Simulation summary

CdZn₂P₂ (space group P4̄2m), at 15 GPa by WC → computed E_g 0.0 eV
Hf₂TiGeO₈ (space group Cm), -0.5% biaxial strain in the (001) plane by DFT-r2SCAN → longest O–X distance (X = first-shell neighbor) 2.296 Å, ε_zz (z normal to the (001) plane) 0.402 %
Mo₃ReS₅Se₃ (space group Pm), -0.75% biaxial strain in the (001) plane by r2SCAN+rVV10 (remark: doubtful: the cell may not be fully relaxed) → N(E) within ~0.4 eV of E_F 0.270 states/eV per atom
ZrSi₂C₂Sn (space group Imm2) by DFT-PBEsol → N(E) within ~0.2 eV of E_F 0.523 states/eV per atom